orthorhombic Sn2SrTe3(110) [Pmc2_1, no. 26] (4.0 Å film) was studied in GGA-PBEsol, where its theoretical smallest direct gap equals 1.171 eV.
A neutral Te-on-Se antisite (site 2 of 5) in Cd3Zn3Se5Te [Cm] (36-atom cell, from the pure elements) was studied in PET-OMat-S (machine-learned potential), where its formation energy E_f equals 0.58 eV.
An Au-for-Sn substitution (AuSn) in triclinic SnPbS2 [P-1, no. 2] (1 in 8) was studied in HSE (remark: doubtful: it includes the strain energy of another functional's geometry), where its ΔE_sub equals 0.92 eV.
monoclinic ZnAg2CaF8(010) [C2/m, no. 12] (3.4 Å film) was studied in r²SCAN, where its mean nearest-neighbor separation equals 2.056 angstrom, its vertical distance between the film's topmost and bottommost nuclei equals 2.450 angstrom and its separation of the closest pair of atoms equals 1.936 angstrom.
tetragonal TiZrLaBaN5 [I4/mmm, no. 139] was studied in PET-MAD-S 1.6 (machine-learned potential), where its E_f equals -1.37 eV per atom.
A neutral Cu monovacancy (VCu) in tetragonal Cu2La2Mg [P4/mbm, no. 127] (30-atom cell) was studied in r²SCAN, where its electronic DOS in a window of about ±0.4 eV centered on the Fermi energy equals 0.859 states/eV per atom.
Within rev-vdW-DF2, a slab model of the (0001) surface of Pd4Sc3Mg2 (about 9 Å thick (on the ordered crystal's own axes), with Hf for the outermost Sc) is found to have an electronic DOS in a window of about ±0.2 eV centered on the Fermi energy of 0.831 states/eV per atom.
Within r²SCAN, tetragonal CoMnV6 [P4/mmm, no. 123] is found to have a lattice parameter along the a axis of 4.108 angstrom and a c of 5.798 angstrom.
monoclinic HgZn2CdSe3Te [Cm, no. 8] was studied in Stillinger-Weber (force field), where its bulk modulus equals 60 GPa.
Within GGA-PBEsol, a slab model of the (100) surface of Ni3Ru4 (about 8 Å thick ({221} on the underlying cubic axes), with Rh for the outermost Ru) is found to have a work function φ of 4.77 eV.
A neutral Sn monovacancy (VSn) in hexagonal SnBa3N [P6_3/mmc, no. 194] (30-atom cell) was studied in HSE, where its electronic DOS in a window of about ±0.4 eV centered on the Fermi energy equals 0.577 states/eV per atom.
A neutral Hg-on-Se antisite (site 6 of 7) in Cd7HgSe7Te [P3m1] (48-atom cell, from the pure elements) was studied in GGA-PBEsol (remark: doubtful), where its formation energy E_f equals 2.95 eV.
A Pb-for-Ga substitution (PbGa) in hexagonal Ga2Ni4ZrLa [P-6m2, no. 187] (1 in 8) was studied in r²SCAN, where its ΔE_sub equals 1.30 eV.
tetragonal Al4Ag5 [I4/mmm, no. 139] was studied in r²SCAN+rVV10, where its volume equals 16.2 Å³/atom.
A neutral Cu interstitial in Al7As5Sb2 [Cm] (28-atom cell, from the pure elements) was studied in HSE (remark: doubtful: it includes the strain energy of another functional's geometry), where its formation energy E_f equals 1.60 eV.
monoclinic Zn2CdMgSe2S2 [Cm, no. 8] was studied in GGA-PBEsol, where its volume equals 23.0 Å³/atom.
Within GGA-PBEsol, tetragonal NiRhMo2 [I4/mmm, no. 139] (remark: without LO-TO splitting) is found to have an ω_max(Γ) of 228 cm^-1.
Neutral Te on the Se site (TeSe) (site 2 of 2) in a sheet of ReSeTe (36-atom cell, from the pure elements) was studied in r²SCAN, where its formation energy E_f equals 0.52 eV.
cubic Al2CuPd(110) [Fm-3m, no. 225] (8.5 Å film) was studied in r²SCAN, where its theoretical band gap Eg equals 0.00 eV.
Within mBEEF, LaLu2AlO6 [Pmn21] (remark: doubtful: it includes the strain energy of another functional's geometry) is found to have an E_f of -3.48 eV per atom.
tetragonal La4SbSe3 [I4/mmm, no. 139] was studied in vdW-DF3-opt2, where its electronic DOS in a window of about ±0.4 eV centered on the Fermi energy equals 0.539 states/eV per atom.
Within optB86b-vdW, the (0001) surface of Hf2Se [P63/mmc] (12.2 Å film) is found to have a work function φ of 4.37 eV.
Within GGA-PBEsol, a slab model of the (001) surface of IrLaGe (about 10 Å thick (on the ordered crystal's own axes), with Y for the outermost La) is found to have a work function φ of 3.92 eV.
Within HISS, rhombohedral NiCa4O6 [R-3c, no. 167] is found to have a theoretical largest energy gap near the Fermi level of 3.579 eV and a theoretical energy gap between occupied and unoccupied states of 3.579 eV.